Calculated properties

Co(CH<sub>2</sub>CHCH<sub>2</sub>)(CO)<sub>3</sub>* dissociation to Co(CO)<sub>3</sub>* and CH<sub>2</sub>CHCH<sub>2</sub>* on Si-precovered, Si-terminated CoSi<sub>2</sub>(111) (16.1 added atoms/nm²), supercell area of 1.49 nm² by RPBE//rev-vdW-DF2 => activation barrier relative to the adsorbed reactant 1.44 eV, energy of the activated complex relative to the reactant in the gas phase 1.39 eV
clean Si(001)-2×1, with its top two layers of Ge, reaction SiH3CH3(g) → SiH2CH3* + H* (dissociative adsorption) at the two atoms of one dimer (bare Ge and bare Ge), 2.36 nm² cell by transition-state theory on RPBE//r2SCAN+rVV10 (remark: r2SCAN+rVV10 missed its lab check on barriers; a lower path may exist) => log10 of the reaction rate per free site in s⁻¹ from the gas at 1 Torr and 400 °C -4.9, log10 of the reaction rate per free site in s⁻¹ from the gas at 1 Torr and 600 °C -3.2, log10 of the reaction rate per free site in s⁻¹ from the gas at 1 Torr and 800 °C -2.1, log10 of the reaction rate per free site in s⁻¹ from the gas at 1 Torr and 1000 °C -1.3
(101) surface of α-cristobalite SiO<sub>2</sub> with 4.9 Q³ silanols/nm², band of the symmetric Si-C stretch of CH3 bonded to Si (one mode per cell) at the reacting site after the step Hf-O-H* + SiMe3(NMe2) → Hf-O-SiMe3* + HNMe2 (earlier: HfCl4 binds at O-H and loses Cl as HCl, then H2O replaces the grafted group's Cl with OH, releasing HCl (three times)), 1.6 nm² surface cell by DFT (PBEsol) (remark: such values missed their lab check in r2SCAN+rVV10; another conformer than in r2SCAN+rVV10; the product may have lower forms) => harmonic vibrational frequency 621 cm⁻¹
hydroxylated monoclinic ZrO2(001), with 7.5 bridging OH per nm², C atom (in C6H16HfN2; bonded to 3 H and C; C-C 1.52 Å) of the adsorbed product of the step O-H* + O-Hf(NEtMe)3* → (O)2Hf(NEtMe)2* + HNEtMe (earlier: Hf(NEtMe)4 binds at O-H and loses NEtMe as HNEtMe), coverage 0.93 per nm² by PBEsol ΔSCF on r2SCAN+rVV10 geometries (remark: not checked against measurements; the product may have lower forms) => C 1s core-level shift (CLS) relative to the C atom with 3 H and one C as nearest neighbors in the free Hf(NEtMe)4 molecule -0.04 eV
amorphous In-Ga-Zn oxide (In:Ga:Zn = 4:1:1), O atom (bonded to 3 In and 1 Zn; to 2 In and 1 Zn without the defect; 3.71 Å from the defect) at an O vacancy with one H 3.6 Å away (charge -1; as H on metal; the missing O was bonded to 2 In, 1 Ga and 1 Zn; the metals nearest to the vacant site are Zn at 1.8 Å, In at 1.8 Å, Zn at 2.5 Å, In at 2.7 Å and In at 3.5 Å) by LAK on r2SCAN geometries (remark: such values missed their lab check; a learned potential made the glass; it may ionize in a larger cell; metals trap two of the electrons, and in HSE06 such forms are almost never as stable as charge +1) => ¹⁷O quadrupole coupling C_Q (eQV_zz/h) -3.04 MHz
adsorbate-free W(110) surface, ordered monolayer of the alkyne C20H38 (R-C≡CH → RCC* + ½ H2, R = octadecyl) by rev-vdW-DF2 (remark: not checked against measurements; a small difference, which magnifies errors) => ΔE per added molecule (3.54 → 4.04 molecules/nm², ΔE < 0 favorable) -4.4 eV, ΔE per added molecule (4.04 → 4.72 molecules/nm², ΔE < 0 favorable) -5.0 eV
Cl transfer to the surface (SiHCl<sub>3</sub>* → SiHCl<sub>2</sub>* + Cl*) on the Si-terminated (112) slab of tetragonal WSi<sub>2</sub> with a preadsorbed Br layer of 6.4 atoms nm⁻², supercell area of 1.24 nm² by harmonic transition-state theory on RPBE//rev-vdW-DF2 (remark: the layer has a lower arrangement that the search missed; the barrier may be too high, as the path starts above the reactants' lowest state; the surface itself rearranges; the layer rearranges into a higher form than its reference, and a lower one may exist) => log10 of the reactive sticking coefficient at 300 °C, neglecting site blocking by the layer -35.2
rutile SnO<sub>2</sub>, Cd substituting for Sn, charge 0, spin 1, about D2h symmetry, nucleus: Cd with 6 O at 2.12 to 2.15 Å, part of the defect, 2.15 Å from the atom with the most spin by DD-PBE0 on HSE06 geometries (remark: the isotropic part lacks core polarization) => Fermi contact coupling constant of ¹¹¹Cd 464 MHz, axial hyperfine parameter b of ¹¹¹Cd (defined by A∥ = a + 2b) 7.31 MHz
Ge(100)-(2×1), with one H on each dimer atom, etch step (*Ge)2(*GeH)Ge• + CCl4(g) → (*Ge)2(*GeH)GeCl + CCl3(g) (the dangling bond taking Cl from CCl4), 1.28 nm² cell by HSE06-D3(BJ)//r2SCAN+rVV10 (remark: its k-points omit Γ, so the gap may be too wide) => calculated thin-slab bandgap (before the etch step, surface states included) 1.09 eV, pre-reaction highest occupied energy level of the slab with respect to vacuum -5.11 eV, position of the slab's lowest empty level prior to reaction, with the vacuum level set to zero -4.02 eV, calculated thin-slab band gap including surface states at the transition state 0.98 eV, calculated E<sub>g</sub> (thin slab with surface states, after the step, any gaseous product desorbed) 1.75 eV, vacuum-referenced energy of the slab's highest occupied state after reaction and desorption of any volatile product -5.42 eV
amorphous TiSi<sub>2</sub>O<sub>6</sub> with one added Ni atom, q = +2, mean over supercells by DD-PBE0 on r2SCAN geometries (remark: not checked against measurements; a learned potential made the glass) => activation barrier for moving 10 Å from the ground-state site 1.66 eV
corundum (Al<sub>2</sub>O<sub>3</sub>), N-Zr pair (N<sub>O</sub>–Zr<sub>Al</sub>), charge +1, spin 1/2, about C1 symmetry, nucleus: O with 4 Al at 1.86 to 1.98 Å, 2.66 Å from the atom with the most spin by hybrid DFT (HSE06) => p-orbital spin population in the atom's PAW sphere 0.017 electrons
MgAl<sub>2</sub>O<sub>4</sub> spinel, P interstitial by hybrid DFT (HSE06) (remark: this charge state isn't settled) => distance between P and its nearest neighbor O in the +3 charge state 1.59 Å, distance between P and its nearest neighbor O in the 0 charge state 1.62 Å, distance between P and its nearest neighbor O in the -1 charge state 1.68 Å
isolated K adatom on an unsupported GaSe monolayer by hybrid DFT (HSE06) (remark: depends on the cell's size; not checked against measurements) => E<sub>form</sub> (neutral, bcc K reference) -0.11 eV
β-Si3N4 (space group P63/m), P on Si's site next to Ti on Si's site, in its lowest form at each charge by DFT (r2SCAN) (remark: not checked against measurements) => relaxation volume in charge state 0 5.9 Å3
Y<sub>3</sub>Al<sub>5</sub>O<sub>12</sub> garnet, K interstitial by DD-RSH-CAM (remark: a lower state may be missing; the carriers may be the host's own; this method missed its lab check on levels) => free-to-bound emission linewidth at 300 K (hole capture in charge state 0) 0.70 eV
HF/H<sub>3</sub>O⁺ etching of the Si–O bond of SiF<sub>2</sub>–O in the cyclic cluster SiF<sub>2</sub>O(SiH<sub>2</sub>O) modelling strained SiO<sub>2</sub>, in aqueous solution, associative reaction path, 1 M etchant as a preformed complex, 3 added explicit waters by ωB97M-V/SMD//B3LYP-D4 (remark: this method missed its lab check) => ΔE<sub>el</sub>(separated reactants → reactant complex) -21.7 kJ mol⁻¹, electronic energy of the first transition state (Si–F bond formation with hydrogen transfer) with respect to the isolated reactants -18.5 kJ mol⁻¹, electronic energy ΔE of the addition intermediate referenced to the free reactants -99.0 kJ mol⁻¹, electronic energy ΔE<sub>el</sub> of the second TS (H transfer with rupture of the Si–O bond) referenced to the infinitely separated reactants -98.1 kJ mol⁻¹, electronic energy ΔE of the product complex referenced to the free reactants -159.5 kJ mol⁻¹